{"compound": "YZr2Pd9", "space_group": "P4/mmm, tetragonal", "system": "neutral Zr antisite on the Pd site (site 1 of 4), 24 atoms per supercell", "method": "r²SCAN+rVV10+SOC", "mean density of states in a window of roughly ±0.4 eV centred on EF [states/eV per atom]": 0.407}
{"compound": "CaCuF6", "space_group": "R-3, rhombohedral", "method": "LDA", "remark": "doubtful: the run may have ended in a false, metastable or unconverged electronic or spin state", "mean density of states in a window of roughly ±0.4 eV centred on EF [states/eV per atom]": 0.681, "largest local magnetic moment (spin contribution) [Bohr magnetons]": 0.001}
{"compound": "Hf5C4N", "space_group": "C2/m, monoclinic", "system": "neutral O at an interstitial site, 30 atoms per supercell", "method": "HSE06", "mean density of states in a window of roughly ±0.4 eV centred on EF [states/eV per atom]": 0.123}
{"compound": "In3SbSe2", "space_group": "I4/mmm, tetragonal", "method": "r²SCAN+SOC", "remark": "doubtful", "mean density of states in a window of roughly ±0.4 eV centred on EF [states/eV per atom]": 0.274}